Calculated properties

GdZr2Ir3Sb3 (space group Imm2) by r2SCAN meta-GGA → incompressibility 141 GPa
CaCo<sub>2</sub>Ni<sub>3</sub>P<sub>3</sub> (space group Cmcm) by r2SCAN meta-GGA → total magnetic moment per atom 0.0 Bohr magnetons per atom
PbAu2F8 (space group P422) by HSE06 hybrid DFT → average volume per atom 26 Å³/atom
RuFeTe₄ (space group P2/m) by r2SCAN meta-GGA → incompressibility 105 GPa
Mn2CdP2 (space group P-3m1) by r2SCAN meta-GGA → density 5.17 g/cm³, cohesive energy E<sub>c</sub> 3.23 eV atom⁻¹
SiHIF<sub>2</sub> (space group P-1) by r2SCAN+D4 → density 3.03 g/cm³
LiTiAu2Sn2 (space group I-42d) by r2SCAN meta-GGA → average volume per atom 21 Å³/atom
KPt<sub>3</sub>BiS<sub>2</sub> (space group R-3m) by r2SCAN+rVV10 → formation enthalpy -0.4 eV atom⁻¹